First-principles data

Q: What does MACE-MPA-0+D3(BJ) (machine-learned potential) give for a 2D sheet of Sn5S9Se (ε_biax = +1% in plane)?
A: The energy difference ΔE with respect to the unstrained lattice is 2.402 meV per atom and the mean in-plane stress (σxx + σyy)/2 (negative in compression) is 0.950 N/m.

Q: What does PBEsol give for Hg4Zn4S5Se3 [Cm] (+3% uniaxial strain along [100])?
A: The energy difference ΔE with respect to the unstrained lattice is 4.197 meV per atom and the applied uniaxial stress (σ > 0 for tension) is 1.992 GPa.

Task: estimate the PET-OMAD-S (machine-learned potential) result for InGaAlP3 [Imm2, No. 44] (ε_biax = +2% in the (001) plane).
Answer: energy difference ΔE with respect to the unstrained lattice 5.591 meV per atom and average in-plane stress (tensile positive) 2.023 GPa

Task: estimate the PBEsol result for Co4GeSi3 [R3, No. 146] (+2.25% shear, axes [0001] and [11-20]).
Answer: energy difference ΔE with respect to the unstrained lattice 1.988 meV per atom and tangential stress 2.606 GPa

Task: estimate the PET-OMat-S+D3(BJ) (machine-learned potential) result for Sn4S7Se [Cm, No. 8] (-2% strain applied along the [001] axis).
Answer: energy difference ΔE with respect to the unstrained lattice 3.268 meV per atom and applied uniaxial stress (σ > 0 for tension) -2.239 GPa

Task: estimate the PET-OMAD-S (machine-learned potential) result for SnZrGe2Si2N8 [Pm] (-3% biaxial strain in the (010) plane).
Answer: energy difference ΔE with respect to the unstrained lattice 20.29 meV per atom and average in-plane stress (tensile positive) -8.612 GPa

Task: estimate the r2SCAN result for LaCu2Sn2 [P4/nmm] (+1.5% uniaxial strain along [001]).
Answer: energy difference ΔE with respect to the unstrained lattice 1.045 meV per atom and applied uniaxial stress (σ > 0 for tension) 1.198 GPa

Q: What does PBEsol give for CdZnF4 [Cmmm, No. 65] (-2% strain applied along the [100] axis)?
A: The energy difference ΔE with respect to the unstrained lattice is 2.108 meV per atom and the applied uniaxial stress (σ > 0 for tension) is -2.188 GPa.

Task: estimate the PET-OMat-S (machine-learned potential) result for HfNiGeSi [Pm, No. 6] (ε_biax = -1.2% in the (001) plane).
Answer: energy difference ΔE with respect to the unstrained lattice 2.363 meV per atom and average in-plane stress (tensile positive) -2.023 GPa

Q: What does PET-OMat-S (machine-learned potential) give for MnCo7 [P4/mmm, No. 123] (ε_biax = +2.4% in the (001) plane, all other strains zero)?
A: The energy difference ΔE with respect to the unstrained lattice is 12.36 meV per atom and the average in-plane stress (tensile positive) is 7.466 GPa.

Task: estimate the PBEsol result for MgZn3O4 [P3m1, No. 156] (ε_biax = -3.6% in the (0001) plane).
Answer: energy difference ΔE with respect to the unstrained lattice 21.96 meV per atom and average in-plane stress (tensile positive) -8.259 GPa

Task: estimate the PET-OMAD-S (machine-learned potential) result for Ge3Si3N8 [P-6, No. 174] (ε_biax = +2% in the (0001) plane, all other strains zero).
Answer: energy difference ΔE with respect to the unstrained lattice 13.66 meV per atom and average in-plane stress (tensile positive) 9.281 GPa

Q: What does SevenNet-l3i5 (machine-learned potential) give for CdZnSnGeO6 [R3, No. 146] (+3.6% shear, axes [0001] and [1-100])?
A: The energy difference ΔE with respect to the unstrained lattice is 1.003 meV per atom and the tangential stress is 0.751 GPa.

Q: What does PET-OMat-S (machine-learned potential) give for thiospinel nickel cobalt sulfide (uniaxially strained by +3% along [001], zero transverse strain)?
A: The energy difference ΔE with respect to the unstrained lattice is 7.741 meV per atom and the applied uniaxial stress (σ > 0 for tension) is 5.634 GPa.

Q: What does PBE give for ScTaS2 [P-3m1] (+4.5% biaxial strain in the (11-20) plane, other dimensions held)?
A: The energy difference ΔE with respect to the unstrained lattice is 60.35 meV per atom and the average in-plane stress (tensile positive) is 12.16 GPa.

Task: estimate the PET-MAD-S 1.6+D3(BJ) (machine-learned potential) result for InAl3P4 [R3m] (+1.5% biaxial strain in the (10-10) plane, other dimensions held).
Answer: energy difference ΔE with respect to the unstrained lattice 5.587 meV per atom and average in-plane stress (tensile positive) 2.678 GPa

Task: estimate the PET-OMat-S+D3(BJ) (machine-learned potential) result for delafossite copper indium oxide [R-3m, No. 166] (-2% strain applied along the [0001] axis).
Answer: energy difference ΔE with respect to the unstrained lattice 4.147 meV per atom and applied uniaxial stress (σ > 0 for tension) -4.772 GPa

Task: estimate the PET-OMat-S (machine-learned potential) result for Ta2WCo9 [R3m, No. 160] (+1.5% strain applied along the [11-20] axis).
Answer: energy difference ΔE with respect to the unstrained lattice 2.460 meV per atom and applied uniaxial stress (σ > 0 for tension) 4.434 GPa

Task: estimate the rev-vdW-DF2 result for carbon [R-3m, No. 166] (+0.5% strain applied along the [1-100] axis).
Answer: energy difference ΔE with respect to the unstrained lattice 0.667 meV per atom and applied uniaxial stress (σ > 0 for tension) 4.923 GPa

Q: What does PBE give for Hf2CSi [R-3m] (+2% biaxial strain in the (0001) plane, other dimensions held) (remark: doubtful)?
A: The energy difference ΔE with respect to the unstrained lattice is 13.35 meV per atom.

Q: What does SevenNet-0 (machine-learned potential) give for Co3NiSi8 [C2/m, No. 12] (ε_biax = +1% in the (001) plane, all other strains zero)?
A: The energy difference ΔE with respect to the unstrained lattice is 2.566 meV per atom and the average in-plane stress (tensile positive) is 3.089 GPa.

Q: What does PBE+D3 give for β-sodium disulfide (ε_biax = +3% in the (11-20) plane)?
A: The energy difference ΔE with respect to the unstrained lattice is 5.996 meV per atom and the average in-plane stress (tensile positive) is 1.325 GPa.

Task: estimate the LAK result for MgLa2O4 [I4/mmm, No. 139] (ε_biax = +1.6% in the (001) plane, all other strains zero).
Answer: energy difference ΔE with respect to the unstrained lattice 5.773 meV per atom and average in-plane stress (tensile positive) 4.664 GPa

Q: What does r2SCAN give for strontium aluminum niobate [P4/mmm, No. 123] (-0.75% strain applied along the [100] axis)?
A: The energy difference ΔE with respect to the unstrained lattice is 0.693 meV per atom and the applied uniaxial stress (σ > 0 for tension) is -2.424 GPa.

Q: What does rev-vdW-DF2 give for Ge4Se3Te [Pm] (-3.6% biaxial strain in the (001) plane)?
A: The energy difference ΔE with respect to the unstrained lattice is 20.95 meV per atom and the average in-plane stress (tensile positive) is -3.954 GPa.

Q: What does PBE give for Ge2SiN4 [P21/m, No. 11] (ε_biax = +3% in the (001) plane, all other strains zero) (remark: doubtful)?
A: The energy difference ΔE with respect to the unstrained lattice is 28.55 meV per atom.

Task: estimate the rigid-ion Morse (force field) result for rutile germanium oxide [P42/mnm, No. 136] (ε_biax = -0.5% in the (001) plane).
Answer: energy difference ΔE with respect to the unstrained lattice 0.748 meV per atom and average in-plane stress (tensile positive) -2.579 GPa

Q: What does SevenNet-0 (machine-learned potential) give for double perovskite strontium magnesium tungstate [I4/m, No. 87] (ε_biax = -3.6% in the (001) plane)?
A: The energy difference ΔE with respect to the unstrained lattice is 21.88 meV per atom and the average in-plane stress (tensile positive) is -7.847 GPa.

Q: What does PET-OMat-S+D3(BJ) (machine-learned potential) give for Al2AsSb [P3m1, No. 156] (+2% strain applied along the [0001] axis)?
A: The energy difference ΔE with respect to the unstrained lattice is 3.510 meV per atom and the applied uniaxial stress (σ > 0 for tension) is 2.181 GPa.

Task: estimate the MACE-MPA-0+D3(BJ) (machine-learned potential) result for Ga6Al2NP7 [Pm, No. 6] (ε_biax = -1.6% in the (100) plane).
Answer: energy difference ΔE with respect to the unstrained lattice 4.969 meV per atom and average in-plane stress (tensile positive) -2.650 GPa

Task: estimate the rigid-ion Morse (force field) result for SnGe2SiO8 [P-1, No. 2] (ε_biax = +1% in the (001) plane).
Answer: energy difference ΔE with respect to the unstrained lattice 2.841 meV per atom and average in-plane stress (tensile positive) 4.563 GPa

Q: What does SevenNet-l3i5 (machine-learned potential) give for BaAg2SnS4 [I222] (+1% biaxial strain in the (001) plane)?
A: The energy difference ΔE with respect to the unstrained lattice is 0.837 meV per atom and the average in-plane stress (tensile positive) is 0.521 GPa.